- CaZrHf2O7 (C2): SOGGA mean electronic relative permittivity 3.822, long-wavelength refractive index (mean over directions) 1.955
- SrYIr4 (F-43m), on the lattice of CaYIr4: N12-SX calculated band gap 0.00 eV
- Ti2TaRh3 (P4/mmm): r2SCAN+SOC density of states within about 0.2 eV of the Fermi level 0.963 states/eV per atom
- OsGaIn (I4mm): PET-OMat-S (machine-learned potential) bulk modulus 128 GPa
- BaRuIrGe2 (I-4m2): DFT-LDA density of states within about 0.2 eV of the Fermi level 0.370 states/eV per atom
- Ta2Nb3Ge (R-3m): MACE-MPA-0 (machine-learned potential) formation energy -0.04 eV/atom
- RuSeF (P3m1): rVV10 (remark: without LO-TO splitting) highest zone-center phonon 332 cm-1
- La2Pt2Mg (C2/m): DFT (r2SCAN) lattice constant a 7.544 Å, lattice constant b 8.689 Å, lattice constant c 4.614 Å, density 9.605 g/cm³, mean distance to the nearest neighbour 2.887 Å, mean distance from Mg to its 4 nearest neighbours 2.781 Å
- AuAgF6 (P312): DFT (r2SCAN) (remark: doubtful) electron effective mass 1.32 m_e
- Ca3PN3 (P4/mmm): PET-MAD-S 1.6 (machine-learned potential) formation energy -0.90 eV/atom
- Bi2AsS (R-3m): DFT (PBEsol) lattice constant a 3.994 Å, lattice constant c 22.10 Å, density 8.568 g/cm³, mean distance to the nearest neighbour 2.946 Å
- TaAu3 (Pmmn): DFT (PBEsol) volume 16.9 Å³/atom
- Ru4CoNi5 (P2/m): MACE-MPA-0 (machine-learned potential) formation energy 0.14 eV/atom
- ScIrZn2 (I4/mmm): DFT (PBEsol) formation energy -0.54 eV/atom
- ZrMoN (P4/nmm), at 12 GPa: DFT (PBEsol) (remark: without LO-TO splitting) highest zone-center phonon 607 cm-1
- Rb2PdSeS (C2/m): MACE-MPA-0 (machine-learned potential) bulk modulus 27 GPa